Calculated properties

Crystal  Symmetry  Functional  Remark  Result
CaNiSi2  R-3m  GGA-PBEsol  doubtful: differences from other cells or methods may come from unequal k-meshes, smearings or other settings  polycrystalline shear modulus in the Voigt-Reuss-Hill approximation 52.62 GPa; Hill-averaged Young's modulus 132.3 GPa
Ni6Ge2Si  P-62m  PET-OMat-S (machine-learned potential)  -  polycrystalline shear modulus in the Voigt-Reuss-Hill approximation 38.39 GPa; Hill-averaged Young's modulus 105.8 GPa; second-order elastic constant C11 270.1 GPa; second-order elastic constant C12 129.3 GPa; second-order elastic constant C13 166.3 GPa; second-order elastic constant C33 145.2 GPa
AgNi2InSb  P3m1  PET-OMat-S (machine-learned potential)  -  polycrystalline shear modulus in the Voigt-Reuss-Hill approximation 39.49 GPa; Hill-averaged Young's modulus 104.9 GPa; second-order elastic constant C11 159.7 GPa; second-order elastic constant C12 92.89 GPa; second-order elastic constant C13 65.16 GPa; second-order elastic constant C33 152.7 GPa
Mn6WFe  Amm2  PET-OMat-S (machine-learned potential)  -  polycrystalline shear modulus in the Voigt-Reuss-Hill approximation 61.99 GPa; Hill-averaged Young's modulus 163.5 GPa; Voigt-Reuss-Hill Poisson ratio ν_VRH 0.319; polycrystalline longitudinal elastic wave velocity vl 4.835 km s⁻¹; transverse elastic wave velocity in the polycrystal 2.493 km s⁻¹; elastic-constant Debye temperature TD 364.6 K
Ba5Sb2OTe  P4/mmm  MACE-MPA-0 (machine-learned potential)  -  polycrystalline shear modulus in the Voigt-Reuss-Hill approximation 17.81 GPa; Hill-averaged Young's modulus 45.07 GPa; second-order elastic constant C11 60.06 GPa; second-order elastic constant C12 18.22 GPa; second-order elastic constant C13 16.91 GPa; second-order elastic constant C33 63.76 GPa
BAl3P2As2  Cmm2  PET-MAD-S 1.6 (machine-learned potential)  -  polycrystalline shear modulus in the Voigt-Reuss-Hill approximation 58.03 GPa; Hill-averaged Young's modulus 142.2 GPa; Voigt-Reuss-Hill Poisson ratio ν_VRH 0.225; HV (empirical estimate) 8.763 GPa; polycrystalline longitudinal elastic wave velocity vl 7.068 km s⁻¹; transverse elastic wave velocity in the polycrystal 4.209 km s⁻¹
Nb6CoPt  Pm-3  PET-OMat-S (machine-learned potential)  -  polycrystalline shear modulus in the Voigt-Reuss-Hill approximation 88.91 GPa; Hill-averaged Young's modulus 230.6 GPa; second-order elastic constant C11 380.9 GPa; second-order elastic constant C12 93.45 GPa; second-order elastic constant C44 63.80 GPa; Voigt-Reuss-Hill Poisson ratio ν_VRH 0.297
ZnSiPAs  Cc  MACE-MPA-0 (machine-learned potential)  -  polycrystalline shear modulus in the Voigt-Reuss-Hill approximation 36.82 GPa; Hill-averaged Young's modulus 96.12 GPa; Voigt-Reuss-Hill Poisson ratio ν_VRH 0.305; polycrystalline longitudinal elastic wave velocity vl 5.746 km s⁻¹; transverse elastic wave velocity in the polycrystal 3.043 km s⁻¹; elastic-constant Debye temperature TD 368.1 K
LaAgAuGa2  P4/nmm  MACE-MPA-0 (machine-learned potential)  -  polycrystalline shear modulus in the Voigt-Reuss-Hill approximation 22.51 GPa; Hill-averaged Young's modulus 61.61 GPa; second-order elastic constant C11 111.6 GPa; second-order elastic constant C12 47.13 GPa; second-order elastic constant C13 70.86 GPa; second-order elastic constant C33 105.2 GPa
MgCoMn2B  P4/mmm  PET-OMat-S (machine-learned potential)  -  polycrystalline shear modulus in the Voigt-Reuss-Hill approximation 61.01 GPa; Hill-averaged Young's modulus 153.5 GPa; second-order elastic constant C11 236.1 GPa; second-order elastic constant C12 10.18 GPa; second-order elastic constant C13 52.84 GPa; second-order elastic constant C33 254.9 GPa
BaGdO6I  P312  SevenNet-0 (machine-learned potential)  -  polycrystalline shear modulus in the Voigt-Reuss-Hill approximation 29.99 GPa; Hill-averaged Young's modulus 78.87 GPa; second-order elastic constant C11 151.1 GPa; second-order elastic constant C12 86.96 GPa; second-order elastic constant C13 41.45 GPa; second-order elastic constant C33 70.94 GPa
Sr3ZnSb2O9  P-3m1  PET-OMat-S (machine-learned potential)  -  polycrystalline shear modulus in the Voigt-Reuss-Hill approximation 53.84 GPa; Hill-averaged Young's modulus 142.0 GPa; second-order elastic constant C11 222.2 GPa; second-order elastic constant C12 88.00 GPa; second-order elastic constant C13 78.15 GPa; second-order elastic constant C33 241.8 GPa